DFT results

formula  case  method  remark  result
In₂O₃ in the amorphous state  In atom (bonded to 6 O; 3.41 Å from the defect) at an O vacancy (charge +2; the missing O was bonded to 3 In; nearest metals In at 2.1 Å, In at 2.2 Å, In at 2.5 Å, In at 3.4 Å and In at 3.8 Å)  DFT-r2SCAN  such values missed their lab check, which had only other elements; a learned potential made the glass  ¹¹⁵In C_Q 203 MHz; asymmetry parameter η of the electric field gradient tensor 0.89
amorphous In-Ga-Zn oxide (In:Ga:Zn = 5:1:6)  In atom (bonded to 5 O; 3.48 Å from the defect) at interstitial H (charge -1; as a hydroxyl; nearest metals Zn at 2.3 Å, Zn at 2.6 Å, In at 2.7 Å, In at 2.9 Å and In at 2.9 Å)  HSE06 on r2SCAN geometries  such values missed their lab check, which had only other elements; a learned potential made the glass; it may ionize in a larger cell; metals trap two of the electrons, and in HSE06 such forms are almost never as stable as charge +1; includes a lasting rearrangement of the glass  ¹¹⁵In C_Q 205 MHz
non-crystalline In–Ga–Zn oxide with [In]:[Ga]:[Zn] = 3:1:1  In atom (bonded to 5 O; 3.06 Å from the defect) at interstitial H (charge -1; as H on metal; nearest metals Zn at 1.6 Å, Ga at 1.8 Å, In at 3.1 Å, In at 3.3 Å and In at 3.3 Å)  HSE06 on r2SCAN geometries  such values missed their lab check, which had only other elements; a learned potential made the glass; usually not the lowest form at this charge  ¹¹⁵In C_Q 244 MHz
non-crystalline In–Ga–Zn oxide with [In]:[Ga]:[Zn] = 2:3:1  In atom (bonded to 5 O at 2.06 to 2.27 Å), defect-free quenched configuration #6  LAK on r2SCAN geometries  such values missed their lab check, which had only other elements; a learned potential made the glass  ¹¹⁵In C_Q -221 MHz
non-crystalline InGaZnO₄ formed by cooling at 270 kelvin per picosecond  In atom (bonded to 5 O; to 6 O without the defect; 3.60 Å from the defect) at interstitial H (charge +1; as a hydroxyl; nearest metals Ga at 2.4 Å, Zn at 2.5 Å, Ga at 3.2 Å, Ga at 3.3 Å and In at 3.4 Å)  DFT-r2SCAN  such values missed their lab check, which had only other elements; a learned potential made the glass; the sign means little, as η is near 1  ¹¹⁵In C_Q -172 MHz; asymmetry parameter η of the electric field gradient tensor 0.90
amorphous In-Ga oxide (In:Ga = 2:1)  In atom (bonded to 6 O; to 5 O without the defect; 3.63 Å from the defect) at an O vacancy (charge +2; the missing O was bonded to 4 In; nearest metals In at 2.2 Å, In at 2.3 Å, In at 2.3 Å, In at 2.5 Å and In at 3.6 Å)  HSE06 on r2SCAN geometries  such values missed their lab check, which had only other elements; a learned potential made the glass  ¹¹⁵In C_Q 224 MHz
amorphous In-Zn mixed oxide with a molar In-to-Zn ratio of 5:1  In atom (bonded to 5 O at 2.05 to 2.23 Å), defect-free quenched configuration #5  r2SCAN with semicore states  such values missed their lab check, which had only other elements; a learned potential made the glass; the sign means little, as η is near 1  ¹¹⁵In C_Q 296 MHz
amorphous In-Ga mixed oxide with a molar In-to-Ga ratio of 1:1  In atom (bonded to 5 O at 2.05 to 2.48 Å), defect-free quenched configuration #7  r2SCAN with semicore states  such values missed their lab check, which had only other elements; a learned potential made the glass  ¹¹⁵In C_Q 238 MHz
non-crystalline In–Ga–Zn oxide with [In]:[Ga]:[Zn] = 3:1:2  In atom (bonded to 6 O; 3.25 Å from the defect) at interstitial H (charge -1; as H on metal; nearest metals Zn at 1.7 Å, In at 1.9 Å, In at 2.2 Å, In at 2.8 Å and In at 3.2 Å)  DFT-r2SCAN  such values missed their lab check, which had only other elements; a learned potential made the glass; usually not the lowest form at this charge  ¹¹⁵In C_Q 200 MHz; asymmetry parameter η of the electric field gradient tensor 0.52
amorphous In-Zn mixed oxide with a molar In-to-Zn ratio of 1:2  In atom (bonded to 6 O; 2.65 Å from the defect) at interstitial H (charge +1; as a hydroxyl; nearest metals Zn at 2.3 Å, Zn at 2.5 Å, In at 2.7 Å, In at 2.7 Å and In at 2.7 Å)  DFT-r2SCAN  such values missed their lab check, which had only other elements; a learned potential made the glass  ¹¹⁵In C_Q -206 MHz; asymmetry parameter η of the electric field gradient tensor 0.49
non-crystalline In–Ga–Zn oxide with [In]:[Ga]:[Zn] = 3:2:1  In atom (bonded to 5 O; to 6 O without the defect; 3.81 Å from the defect) at interstitial H (charge -1; as a hydroxyl; nearest metals Ga at 2.3 Å, Zn at 2.6 Å, In at 2.7 Å, Ga at 2.7 Å and Ga at 3.0 Å)  HSE06 on r2SCAN geometries  such values missed their lab check, which had only other elements; a learned potential made the glass; it may ionize in a larger cell; metals trap two of the electrons, and in HSE06 such forms are almost never as stable as charge +1  ¹¹⁵In C_Q 137 MHz
amorphous In-Zn mixed oxide with a molar In-to-Zn ratio of 1:1  In atom (bonded to 6 O and 1 H; to 6 O without the defect; 2.04 Å from the defect) at interstitial H (charge -1; as H on metal; nearest metals Zn at 1.6 Å, In at 2.0 Å, In at 2.7 Å, Zn at 2.7 Å and Zn at 2.8 Å)  HSE06 on r2SCAN geometries  such values missed their lab check, which had only other elements; a learned potential made the glass; usually not the lowest form at this charge; includes a lasting rearrangement of the glass  ¹¹⁵In C_Q -117 MHz
amorphous In-Ga mixed oxide with a molar In-to-Ga ratio of 3:1  In atom (bonded to 5 O at 2.04 to 2.30 Å), defect-free quenched configuration #6  LAK on r2SCAN geometries  such values missed their lab check, which had only other elements; a learned potential made the glass  ¹¹⁵In C_Q -183 MHz
amorphous In-Zn oxide (In:Zn = 2:1)  In atom (bonded to 4 O at 2.03 to 2.10 Å), defect-free, quenched sample 6  r2SCAN with semicore states  such values missed their lab check, which had only other elements; a learned potential made the glass  ¹¹⁵In C_Q 174 MHz
non-crystalline In–Ga–Zn oxide with [In]:[Ga]:[Zn] = 1:1:4  In atom (bonded to 6 O; 2.13 Å from the defect) at an O vacancy with one H 4.2 Å away (charge -1; as H on metal; the missing O was bonded to 4 Zn; the metals nearest to the vacant site are Zn at 1.5 Å, Zn at 1.7 Å, In at 2.1 Å, Zn at 2.7 Å and Zn at 3.3 Å)  LAK on r2SCAN geometries  such values missed their lab check, which had only other elements; a learned potential made the glass; it may ionize in a larger cell; metals trap two of the electrons, and in HSE06 such forms are almost never as stable as charge +1  ¹¹⁵In C_Q 283 MHz
amorphous In-Zn mixed oxide with a molar In-to-Zn ratio of 1:3  In atom (bonded to 5 O; to 6 O without the defect; 2.58 Å from the defect) at an O vacancy with one H 2.1 Å away (charge -1; as H on metal; the missing O was bonded to 2 In and 2 Zn; the metals nearest to the vacant site are Zn at 1.7 Å, In at 2.0 Å, Zn at 2.3 Å, In at 2.6 Å and Zn at 2.6 Å)  DFT-r2SCAN  such values missed their lab check, which had only other elements; a learned potential made the glass; it may ionize in a larger cell; metals trap two of the electrons, and in HSE06 such forms are almost never as stable as charge +1  ¹¹⁵In C_Q 310 MHz; asymmetry parameter η of the electric field gradient tensor 0.17
amorphous In-Ga mixed oxide with a molar In-to-Ga ratio of 1:5  In atom (bonded to 4 O at 2.01 to 2.07 Å), defect-free quenched configuration #7  r2SCAN with semicore states  such values missed their lab check, which had only other elements; a learned potential made the glass; the sign means little, as η is near 1  ¹¹⁵In C_Q -337 MHz
non-crystalline In–Ga–Zn oxide with [In]:[Ga]:[Zn] = 4:1:1  In atom (bonded to 4 O; to 5 O without the defect; 2.27 Å from the defect) at an O vacancy with one H 4.2 Å away (charge -1; as H on metal; the missing O was bonded to 1 In and 2 Ga; the metals nearest to the vacant site are Zn at 1.7 Å, In at 1.8 Å, In at 2.3 Å, In at 2.4 Å and Ga at 3.5 Å)  LAK on r2SCAN geometries  such values missed their lab check, which had only other elements; a learned potential made the glass; metals trap two of the electrons, and in HSE06 such forms are almost never as stable as charge +1  ¹¹⁵In C_Q 271 MHz
non-crystalline In–Ga–Zn oxide with [In]:[Ga]:[Zn] = 1:3:2  In atom (bonded to 5 O; 3.13 Å from the defect) at an O vacancy (charge 0; the missing O was bonded to 2 In and 2 Zn; nearest metals Zn at 1.4 Å, In at 1.8 Å, Zn at 2.3 Å, In at 3.1 Å and Zn at 3.2 Å)  DFT-r2SCAN  such values missed their lab check, which had only other elements; a learned potential made the glass; the sign means little, as η is near 1  ¹¹⁵In C_Q 234 MHz; asymmetry parameter η of the electric field gradient tensor 0.94
non-crystalline In–Ga–Zn oxide with [In]:[Ga]:[Zn] = 1:3:6  In atom (bonded to 5 O; 3.49 Å from the defect) at interstitial H (charge -1; as H on metal; nearest metals Zn at 1.7 Å, Zn at 1.7 Å, Ga at 2.9 Å, Zn at 3.1 Å and Ga at 3.4 Å)  DFT-r2SCAN  such values missed their lab check, which had only other elements; a learned potential made the glass; usually not the lowest form at this charge  ¹¹⁵In C_Q -153 MHz; asymmetry parameter η of the electric field gradient tensor 0.43
non-crystalline In–Ga–Zn oxide with [In]:[Ga]:[Zn] = 4:2:3  In atom (bonded to 5 O; 3.48 Å from the defect) at an O vacancy (charge +2; the missing O was bonded to 4 In; nearest metals In at 2.3 Å, In at 2.5 Å, In at 2.6 Å, Zn at 3.2 Å and In at 3.4 Å)  LAK on r2SCAN geometries  such values missed their lab check, which had only other elements; a learned potential made the glass  ¹¹⁵In C_Q 91 MHz
amorphous In-Ga mixed oxide with a molar In-to-Ga ratio of 1:2  In atom (bonded to 5 O; 3.73 Å from the defect) at interstitial H (charge -1; as a hydroxyl; nearest metals Ga at 2.5 Å, Ga at 2.6 Å, In at 2.6 Å, Ga at 2.8 Å and In at 2.8 Å)  LAK on r2SCAN geometries  such values missed their lab check, which had only other elements; a learned potential made the glass; metals trap two of the electrons, and in HSE06 such forms are almost never as stable as charge +1; includes a lasting rearrangement of the glass  ¹¹⁵In C_Q 267 MHz
non-crystalline In–Ga–Zn oxide with [In]:[Ga]:[Zn] = 5:1:3  In atom (with a share of the trapped electrons; neighbours O at 2.16, 2.20, 2.28 and 2.30 Å; nearest metal Zn at 2.80 Å; 1.94 Å from the defect) at an O vacancy (charge 0; the missing O was bonded to 2 In and 2 Zn; nearest metals Zn at 1.5 Å, In at 1.9 Å, In at 2.0 Å, Zn at 2.9 Å and Zn at 3.5 Å)  HSE06 on r2SCAN geometries  such values missed their lab check, which had only other elements; a learned potential made the glass; the structure isn't a minimum in HSE06  ¹¹⁵In C_Q -218 MHz; asymmetry parameter η of the electric field gradient tensor 0.64
non-crystalline In–Ga–Zn oxide with [In]:[Ga]:[Zn] = 10:1:1  In atom (bonded to 5 O; to 6 O without the defect; 2.25 Å from the defect) at an O vacancy with one H 2.5 Å away (charge -1; as H on metal; the missing O was bonded to 2 In and 1 Ga; the metals nearest to the vacant site are In at 1.4 Å, Ga at 1.6 Å, In at 2.2 Å, In at 3.2 Å and In at 3.5 Å)  LAK on r2SCAN geometries  such values missed their lab check, which had only other elements; a learned potential made the glass; metals trap two of the electrons, and in HSE06 such forms are almost never as stable as charge +1  ¹¹⁵In C_Q 189 MHz